Simulation summary

SCl4 (P-1) was studied in r2SCAN+D4, where its formation energy from the elements equals -0.3 eV/atom.
Cs6AuBiF (F-43m) was studied in r²SCAN, where its formation energy from the elements equals -0.9 eV/atom.